- Sr2MgTeO6 (C2/m): r2SCAN magnetic moment per atom 0.00 Bohr magnetons per atom
- CoAs2O6 (P-31m): r2SCAN magnetic moment per atom 0.00 Bohr magnetons per atom
- CaMgAu (Pnma): r2SCAN magnetic moment per atom 0.00 Bohr magnetons per atom
- MgNbFe4 (F-43m): r2SCAN magnetic moment per atom 1.19 Bohr magnetons per atom
- SnRhSm (P6̄2m): r2SCAN (remark: 4f moments left out) magnetic moment per atom 0.00 Bohr magnetons per atom
- BaTe₃ (P4̄2₁m): r2SCANh magnetic moment per atom 0.00 Bohr magnetons per atom
- CdAg₂GeTe₃Se (Cm): r2SCAN+rVV10 magnetic moment per atom 0.00 Bohr magnetons per atom
- Li4VO4F (P21): r2SCAN magnetic moment per atom 0.00 Bohr magnetons per atom
- Mo₅Nb (Cmmm): r2SCAN magnetic moment per atom 0.00 Bohr magnetons per atom
- CdGaON (Pmn21): r2SCAN magnetic moment per atom 0.00 Bohr magnetons per atom
- CsZnI3 (Cmc21): r2SCAN+rVV10 magnetic moment per atom 0.00 Bohr magnetons per atom
- Sn₂SiSe₆ (C2/c): r2SCAN+rVV10 magnetic moment per atom 0.00 Bohr magnetons per atom
- Ti2Mn3Ge (P63/mmc): r2SCAN (remark: the magnetic order is undecided) magnetic moment per atom 0.18 Bohr magnetons per atom
- LiCo(PO4)(OH) (P-1): r2SCAN+U magnetic moment per atom 0.00 Bohr magnetons per atom
- Cu₃Ni₃Ti₂ (Pmm2): r2SCAN magnetic moment per atom 0.00 Bohr magnetons per atom
- LuFe4B (P6/mmm): r2SCAN magnetic moment per atom 1.40 Bohr magnetons per atom; vs experiment: saturation moment per atom 0.87 μB (CeCo4B type, 4.2 K)